Formula & Space group & Case & Functional & Remark & Calculated band gap [eV] \\
\hline
TaCuB & Cmcm & at 8 GPa & HSE12s & - & 0.00 \\
Fe$_2$Mn$_2$Sc$_4$Si$_3$Ge & Pm & - & DFT-HSE06 & - & 0.00 \\
CmO$_2$ & Fm$\bar{3}$m & - & PBEsol+U & doubtful & 0.00 \\
cadmium mercury oxide Cd$_5$HgO$_6$ & C2/m & (001) in-plane biaxial strain of +1.6% & DFT-r2SCAN & - & 0.00 \\
strontium zirconium selenide SrZrSe$_3$ & Pnma & - & SG4 & doubtful: the gap is so narrow that the bands may be crossed or inverted & 0.10 \\
Zr2SiC & P63/mmc & - & rVV10 & - & 0.00 \\
yttrium gallium tin nitride Y$_2$Ga$_2$Sn$_2$N & I4/mmm & - & DFT-r2SCAN & - & 0.00 \\
Ti5IrGa2 & I4/mmm & - & DFT-HSE06 & - & 0.00 \\
Hf$_5$Cd$_4$Al intermetallic & P4/mmm & (001) in-plane biaxial strain of +0.5% & HISS & - & 0.00 \\
yttrium gallium aluminum nitride Y$_2$GaAlN$_4$ & C2/m & in the Y$_2$ScAlN$_4$ lattice & DFT-HSE06 & - & 2.23 \\
NiPO4 & I41/a & at 6 GPa & DFT-PBEsol & - & 0.00 \\
Ca2Nb2SnGe & Cmcm & -1% uniaxial strain along [010] & DFT-HSE06 & - & 0.00 \\
ZrTaSnTe6 & Cm & - & HSEsol & - & 0.00 \\
C$_{34}$H$_{24}$Se$_2$ & C2/c & - & HSE06+D3(BJ) & - & 1.25 \\
InTa3Bi5 & P6/mmm & - & DFT-r2SCAN & - & 0.00 \\
Zn2Si2PSb2As & C2 & +3% biaxial strain in the (001) plane & DFT-HSE06 & - & 0.85 \\